| formula | case | method | remark | result |
|---|---|---|---|---|
| bare W(110) slab | reaction Mo(NMe2)4 → C8H23MoN4* + H* (by C-H scission; Mo(NMe2)4 = tetrakis(dimethylamido)molybdenum) at a full inhibitor layer of aniline (bound by aniline → C6H6N* + ½ H2; 2.7 per nm²), surface cell area 1.48 nm², p = 10 Pa | transition-state theory on optB88-vdW//r2SCAN+rVV10 | not checked against measurements; assumes that the H is carried off; the inhibitors move aside, over an unknown barrier; with estimated vibrations | log10 of the net rate per site in s⁻¹, ignoring competing reactions (150 °C) -6.7; log10 of the net rate per site in s⁻¹, ignoring competing reactions (250 °C) -6.6; log10 of the net rate per site in s⁻¹, ignoring competing reactions (350 °C) -6.5 |
| bare Cu(100) slab | reaction Ru(EtCp)2 → C14H17Ru* + H* (by C-H scission; Ru(EtCp)2 = bis(ethylcyclopentadienyl)ruthenium) at a full inhibitor layer of (dimethylamino)trimethylsilane (bound by SiMe3(NMe2) → SiC5H14N* + ½ H2; 2.0 per nm²), 1.01 nm² periodic slab model | rev-vdW-DF2//r2SCAN+rVV10 | not checked against measurements; crowded by its periodic images | activation barrier (from the adsorbed state) 2.19 eV |
| a-HfO₂ with a surface OH coverage of 6.7 per nm² | reaction O-H* + Hf(NMe2)4 → O-Hf(NMe2)3* + HNMe2 (Hf(NMe2)4 = tetrakis(dimethylamido)hafnium) at a full inhibitor layer of phenylphosphonic acid (bound by PhPO3H2 + OH* → PC6H5O3* + H* + H2O; 3.3 per nm²), surface cell area 1.19 nm², p = 10 Pa | transition-state theory on r2SCAN+rVV10 | not checked against measurements; a lower path may exist; one patch of a glass that a learned potential made; with estimated vibrations | log10 of the prefactor of the reaction from the adsorbed state in s⁻¹ (250 °C) 9.9; log10 of the rate constant of the reaction from the adsorbed state in s⁻¹ (250 °C) -15.4 |
| bare Ru(0001) slab | triisobutylaluminium adsorbed on a full inhibitor layer of aniline (bound by aniline → C6H6N* + ½ H2; 1.9 per nm²), less one molecule per cell,, 1.57 nm² periodic slab model | transition-state theory on rev-vdW-DF2//r2SCAN+rVV10 | not checked against measurements; with estimated vibrations | Arrhenius activation energy of molecular desorption (250 °C) 2.04 eV; log10 of the rate constant of molecular desorption in s⁻¹ (150 °C) -4.8; log10 of the rate constant of molecular desorption in s⁻¹ (250 °C) -0.1; log10 of the rate constant of molecular desorption in s⁻¹ (350 °C) 3.0 |
| amorphous Al2O3 with 7.2 OH per nm² | MoCl5 adsorbed on a full inhibitor layer of FC6H4NH2 (bound by FC6H4NH2 + OH* → C6H5NF* + H2O; 3.6 per nm²), 1.11 nm² cell | r2SCAN+rVV10 | not checked against measurements; one patch of a glass that a learned potential made; the adsorbed precursor is ionized, so this holds only at about one per cell; the slab has a lower form | molecular adsorption energy (negative if bound) -1.19 eV |
| OH/H₂O-terminated GaN(0001), with OH on 3/4 and H₂O on 1/4 of the topmost Ga atoms | MoO2Cl2 adsorbed, 1.05 nm² periodic slab model | ωB97M-V//r2SCAN+rVV10 | not checked against measurements; includes a rearrangement of the surface; the polar slab has an unscreened field; the slab has a lower form | molecular adsorption energy (negative if bound) -1.47 eV |
| native oxide of Co metal (wurtzite CoO(0001) model, 5.7 bridging OH groups per nm²) | HfCl4 adsorbed on a full inhibitor layer of 3-hexyne (bound by hexyne + H* → C6H11*; 2.8 per nm²), less one molecule per cell,, 1.40 nm² periodic slab model | rev-vdW-DF2//r2SCAN+rVV10 | not checked against measurements; includes a rearrangement of the surface; this method nearly closes the oxide's gap | molecular adsorption energy (negative if bound) -2.59 eV |
| bare TiN(100) surface | reaction C2H3O2* + H2 → AcOH + H* at a full inhibitor layer of acetic acid (bound by AcOH → C2H3O2* + ½ H2; 5.6 per nm²), surface cell area 1.78 nm², p = 10 Pa | transition-state theory on optB88-vdW//r2SCAN+rVV10 | r2SCAN+rVV10 missed its lab check on layers' densities and losses; a lower path may exist; the saddle may be that of another motion; the top comes before the co-reactant splits | log10 of the net rate per site in s⁻¹, ignoring competing reactions (150 °C) -27.7; log10 of the net rate per site in s⁻¹, ignoring competing reactions (250 °C) -21.0; log10 of the net rate per site in s⁻¹, ignoring competing reactions (350 °C) -16.4; log10 of the net rate per site in s⁻¹, ignoring competing reactions (450 °C) -13.2 |
| disordered RuO₂ adlayer on Ru(0001) with surface OH coverage of 3.8 per nm² (model of native RuOx on Ru) | H2 adsorbed on a full inhibitor layer of aniline (bound by aniline + OH* → C6H6N* + H2O; 3.8 per nm²), surface cell area 1.57 nm², p = 10 Pa | transition-state theory on rev-vdW-DF2//r2SCAN+rVV10 | r2SCAN+rVV10 missed its lab check on layers' densities and losses; its electronic state is in doubt; one patch of a glass that a learned potential made | log10 of the equilibrium fractional coverage by the intact molecule, ignoring reactions (250 °C) -8.6 |
| hydroxylated w-ZnO(0001) with 5.6 bridging OH nm⁻² | reaction O-H* + Hf(NEtMe)4 → O-Hf(NEtMe)3* + HNEtMe (Hf(NEtMe)4 = tetrakis(ethylmethylamido)hafnium), 1.08 nm² periodic slab model | r2SCAN+rVV10 | crowded by its periodic images; other bonds change too; the polar slab has an unscreened field | H-N distance at the transition state (a bond that the reaction forms) 1.42 Å; Hf-O distance at the transition state (a bond that the reaction forms) 2.10 Å; O-H distance at the transition state (a bond that the reaction breaks) 1.10 Å; Hf-N distance at the transition state (a bond that the reaction breaks) 2.36 Å; lower bound on the transition state's imaginary frequency 370 cm-1; zero-point correction to the transition-state energy (relative to the separated reactants) 0.02 eV |
| amorphous Si3N4 with 4.3 NH2 and 4.3 NH per nm² | reaction N-H* + Ru(EtCp)2 → N-Ru(EtCp)* + EtCpH (Ru(EtCp)2 = bis(ethylcyclopentadienyl)ruthenium) at a full inhibitor layer of pinacolborane (bound by HBpin + H* → BC6H12O2* + H2; 1.7 per nm²), less one molecule per cell,, 1.16 nm² cell, gas at 10 Pa | transition-state theory on r2SCAN+rVV10 | not checked against measurements; its edge-sharing tetrahedra may be unusually reactive; one patch of a glass that a learned potential made; the slab has a lower form; with estimated vibrations | Arrhenius activation energy of the reaction from the adsorbed state (250 °C) 2.29 eV; log10 of the prefactor of the reaction from the adsorbed state in s⁻¹ (250 °C) 12.9; log10 of the rate constant of the reaction from the adsorbed state in s⁻¹ (250 °C) -9.2; log10 of the reverse rate constant in s⁻¹ (250 °C) 11.1; Arrhenius activation energy of desorption of the gaseous product (250 °C) 0.98 eV; log10 of the prefactor of desorption of the gaseous product in s⁻¹ (250 °C) 18.4 |
| (2×1)-reconstructed Si(100) with each dimer capped by one NH₂ and one H (NH₂ groups all on the same side of the row) | reaction N-H* + Ru(tmm)(CO)3 → N-Ru(CO)3(tmm·H)* (Ru(tmm)(CO)3 = tricarbonyl(trimethylenemethane)ruthenium), surface cell area 1.18 nm², p = 10 Pa | transition-state theory on HSE06-D3(BJ)//r2SCAN+rVV10 | r2SCAN+rVV10 missed its lab check on sticking probabilities; the product can fall back, so it assumes a further step that takes 1 s; the saddle may be that of another motion; with estimated vibrations | log10 of the net rate per site in s⁻¹, ignoring competing reactions (150 °C) -14.3; log10 of the net rate per site in s⁻¹, ignoring competing reactions (250 °C) -14.3; log10 of the net rate per site in s⁻¹, ignoring competing reactions (350 °C) -14.3; log10 of the net rate per site in s⁻¹, ignoring competing reactions (450 °C) -14.3 |
| amorphous SiO2 with 4.1 OH per nm² | MoO2Cl2 adsorbed on a full inhibitor layer of benzoic acid (bound by PhCOOH + OH* → C7H5O2* + H2O; 3.4 per nm²), less one molecule per cell,, 1.45 nm² cell | ωB97M-V//r2SCAN+rVV10 | not checked against measurements; one patch of a glass that a learned potential made; the slab has a lower form | molecular adsorption energy (negative if bound) -0.97 eV |
| bare Ru(0001) versus aminated monoclinic HfO2(001), with 3.8 bridging NH2 and 3.8 bridging OH per nm² | initial uptake of tricarbonyl(trimethylenemethane)ruthenium with no inhibitor, under 10 Pa of precursor | transition-state theory on rev-vdW-DF2//r2SCAN+rVV10 (no better than guessing on published processes) | this method missed its lab check on sticking probabilities; first steps on ideal surfaces, not a film's selectivity; the limits are for a further step that takes 1 s or no time; the slab has a lower form; this approach missed its lab check on selectivity; uptake on Ru(0001) may be too high; uptake on nitrided HfO2 may be too low | lower limit of log10 of the uptake rate on Ru(0001) over that on nitrided HfO2 (150 °C) 17.4; lower limit of log10 of the uptake rate on Ru(0001) over that on nitrided HfO2 (250 °C) 14.8; lower limit of log10 of the uptake rate on Ru(0001) over that on nitrided HfO2 (350 °C) 13.0; upper limit of log10 of the uptake rate on Ru(0001) over that on nitrided HfO2 (150 °C) 19.1; upper limit of log10 of the uptake rate on Ru(0001) over that on nitrided HfO2 (250 °C) 16.2; upper limit of log10 of the uptake rate on Ru(0001) over that on nitrided HfO2 (350 °C) 14.1 |
| H-capped germanium (100)-(2×1) surface, one H on each atom of the dimers | reaction PH2(tBu) → PH(tBu)* + H* (PH2(tBu) = (tert-butyl)phosphine), surface cell area 1.28 nm², p = 10 Pa | transition-state theory on HSE06-D3(BJ)//r2SCAN+rVV10 | r2SCAN+rVV10 missed its lab check on sticking probabilities | Arrhenius activation energy of the reaction from the adsorbed state (250 °C) 1.07 eV; log10 of the rate constant of the reaction from the adsorbed state in s⁻¹ (250 °C) 1.6; log10 of the reverse rate constant in s⁻¹ (250 °C) 2.3; log10 of the forward rate per site in s⁻¹, ignoring the reverse reaction (250 °C) -6.7 |
| amorphous TiO2 with 4.1 OH per nm², carrying the product of O-H* + MoCp2H2 → O-MoH(C5H5)2* + H2 | reaction MoH(C5H5)2* + H2 → MoH2(C5H5)* + CpH, 1.46 nm² cell | r2SCAN+rVV10 | one patch of a glass that a learned potential made; the reference surface relaxed to a lower form; the surface rearranged as it relaxed | length of the new Mo-H bond in the product 1.67 Å |